adsorbate-free Ir(111), C atom (in C2H6Ga; bonded to 3 H and Ga; one of 2 alike) of the adsorbed product of the step GaMe3 → GaMe2* + Me*, surface coverage 0.98 nm⁻²; r2SCAN+rVV10 (remark: the product may have lower forms); carbon–hydrogen bond length: 1.09 Å; carbon–gallium bond length: 1.99 Å; perpendicular height above the outermost heavy atom of the adsorbate-free substrate: 3.3 Å
CH3-terminated amorphous SiO2 (4.1 Si-CH3 nm⁻²), surface C atom (bonded to 3 H, and to O of the adsorbate; 2.7 Å above the adsorbate-free surface's top heavy atom) beside reacted RuO4 (turned into CH3O4Ru (with CH3 from the slab, on Si)), surface coverage 0.69 nm⁻²; r2SCAN+rVV10 (remark: one small patch, and a learned potential made the glass; other products may be lower); carbon–hydrogen bond length: 1.09 Å; distance from surface C to the bonded O atom of the adsorbate: 1.42 Å
NH2/H-terminated Si(100)-(2×1) (one of each per dimer, all NH2 on the same side of the dimer row), C atom (bonded to 3 H and In; one of 3 alike) of intact adsorbed InMe3, surface coverage 0.85 nm⁻²; r2SCAN+rVV10; carbon–hydrogen bond length: 1.09 Å; carbon–indium bond length: 2.20 Å; perpendicular height above the outermost heavy atom of the adsorbate-free substrate: 1.7 Å
Ru(0001), with a quarter layer of O in hcp hollows (2×2), C atom (in C14H17Ru; bonded to H, 2 C and Ru, and to Ru of the surface) of the adsorbed product of the step Ru(EtCp)2 → C14H17Ru* + H* (Ru(EtCp)2 dissociates at a C-H bond of an ethyl's CH3), coverage 0.99 per nm²; r2SCAN+rVV10 (remark: the product may have lower forms); carbon–hydrogen bond length: 1.12 Å; C–C bond length: 1.45 Å; carbon–ruthenium bond length: 2.18 Å; bond length between adsorbate C and surface Ru: 2.50 Å; perpendicular height above the outermost heavy atom of the adsorbate-free substrate: 1.3 Å
hydroxyl-covered monoclinic HfO2(-111) with OH densities of 2.3 nm⁻² (terminal) and 2.3 nm⁻² (bridging), C atom (in C13H17HfO; bonded to H, 2 C and Hf; one of 8 alike) of the adsorbed product of the step O-H* + Hf(MeCp)2Me(OMe) → O-Hf(MeCp)2(OMe)* + CH4, surface coverage 0.76 nm⁻²; r2SCAN+rVV10 (remark: the product may have lower forms); carbon–hydrogen bond length: 1.08 Å; shortest C–C bond: 1.41 Å; maximum bond distance r_max(C–C): 1.42 Å; carbon–hafnium bond length: 2.57 Å; perpendicular height above the outermost heavy atom of the adsorbate-free substrate: 3.5 Å
RuAl(110) (clean surface), C atom (bonded to H and 2 C, and to Ru of the surface) of intact adsorbed hexafluoroacetylacetone (enol), surface coverage 1.00 nm⁻²; r2SCAN+rVV10; carbon–hydrogen bond length: 1.09 Å; shortest C–C bond: 1.44 Å; maximum bond distance r_max(C–C): 1.47 Å; bond length between adsorbate C and surface Ru: 2.18 Å; perpendicular height above the outermost heavy atom of the adsorbate-free substrate: 2.1 Å
bare Pnma-NiSi(010) (shortest cell edge along b), C atom (bonded to 3 H and C) of intact adsorbed acetic acid, surface coverage 0.89 nm⁻²; r2SCAN+rVV10 (remark: the thin slab distorts; the surface is metastable, as it has a lower form; at best metastable, as a reacted form is lower); carbon–hydrogen bond length: 1.09 Å; C–C bond length: 1.50 Å; perpendicular height above the outermost heavy atom of the adsorbate-free substrate: 2.9 Å
beta-Si3N4 (0001) (clean surface), C atom (bonded to H, N and C, and to N of the surface; one of 2 alike) of intact adsorbed pyridine, surface coverage 0.67 nm⁻²; r2SCAN+rVV10 (remark: the surface is metastable, as it has a lower form); carbon–hydrogen bond length: 1.11 Å; carbon–nitrogen bond length: 1.48 Å; C–C bond length: 1.51 Å; bond length between adsorbate C and surface N: 1.48 Å; perpendicular height above the outermost heavy atom of the adsorbate-free substrate: 0.2 Å
amorphous Al2O3 with a surface fluorine density of 7.2 nm⁻², C atom (in C2H6Ga; bonded to 3 H and Ga; one of 2 alike) of reacted GaMe3 (split into C2H6Ga (on F) and CH3 (on Al)), surface coverage 0.90 nm⁻²; r2SCAN+rVV10 (remark: one small patch, and a learned potential made the glass; the surface is metastable, as it has a lower form; other products may be lower); carbon–hydrogen bond length: 1.09 Å; carbon–gallium bond length: 1.92 Å; perpendicular height above the outermost heavy atom of the adsorbate-free substrate: 0.9 Å
p(2×1)-O/Mo(110) (0.5 ML, threefold hollow), C atom (bonded to H and 2 C; one of 5 alike) of intact adsorbed benzaldehyde, surface coverage 0.89 nm⁻²; r2SCAN+rVV10; carbon–hydrogen bond length: 1.08 Å; C–C bond length: 1.39 Å; perpendicular height above the outermost heavy atom of the adsorbate-free substrate: 3.0 Å
TaN(100) (cubic, clean, distorted), C atom (bonded to H and 2 C, and to Ta of the surface; C-C 1.49 Å, C-surface Ta 2.32 Å) of intact adsorbed pyridine, surface coverage 0.65 nm⁻²; r2SCAN+rVV10 (remark: the thin slab distorts; the surface is metastable, as it has a lower form); carbon–hydrogen bond length: 1.09 Å; perpendicular height above the outermost heavy atom of the adsorbate-free substrate: 1.6 Å
gaseous iodoethane (EtI), C atom (bonded to 2 H, C and I), isolated gas-phase molecule; r2SCAN+rVV10; carbon–hydrogen bond length: 1.09 Å; C–C bond length: 1.51 Å; carbon–iodine bond length: 2.17 Å